Calculated properties

When beta-WB (-1.5% uniaxial strain parallel to [001]) is calculated with r²SCAN, the distance from B to its farthest first-shell neighbor is 1.844 angstrom and the mean transverse strain ε_trans is 0.455 %.
We ran r²SCAN on CoNi2B3 in C2/m (at 6 GPa) and found that its distance from B to its farthest first-shell neighbor is 1.803 angstrom and its relative volume change is -1.964 %.
We ran PBEsol on CoFeB in Ima2 (-0.8% biaxial strain in the (001) plane) and found that its distance from B to its farthest first-shell neighbor is 2.130 angstrom and its strain perpendicular to the (001) plane is 0.689 %.
When ThOs2B2 in Fddd (+1% biaxial strain in the (010) plane) is calculated with r²SCAN, the distance from B to its farthest first-shell neighbor is 2.169 angstrom and the strain perpendicular to the (010) plane is -0.741 %.
When orthorhombic FeB4 in Pnnm is calculated with PBEsol, the distance from B to its farthest first-shell neighbor is 2.110 angstrom.
When BAl3As4 in Amm2 (-1.5% biaxial strain in the (100) plane) is calculated with PBEsol, the distance from B to its farthest first-shell neighbor is 2.268 angstrom and the strain perpendicular to the (100) plane is 1.001 %.
When orthorhombic Pd2NiB3 in Cmcm (+3% uniaxial strain parallel to [010]) is calculated with PBEsol, the distance from B to its farthest first-shell neighbor is 1.813 angstrom and the mean transverse strain ε_trans is -1.138 %.
We ran PBE+D3(BJ) on AlB3N4 in Pmm2 and found that its distance from B to its farthest first-shell neighbor is 1.578 angstrom.
When orthorhombic AlB5N6 in Amm2 is calculated with rev-vdW-DF2, the distance from B to its farthest first-shell neighbor is 1.540 angstrom.
When monoclinic Ga3Al2BN6 in Cm (at 2 GPa) is calculated with PBEsol, the distance from B to its farthest first-shell neighbor is 1.773 angstrom and the relative volume change is -0.933 %.
We ran PBE+D3(BJ) on AlB5P6 in Amm2 (at 6 GPa) and found that its distance from B to its farthest first-shell neighbor is 1.927 angstrom and its relative volume change is -12.74 %.
We ran PBEsol on orthorhombic WCr2B3 in Amm2 (ε_biax = -2% in the (001) plane) and found that its distance from B to its farthest first-shell neighbor is 1.812 angstrom and its strain perpendicular to the (001) plane is 1.483 %.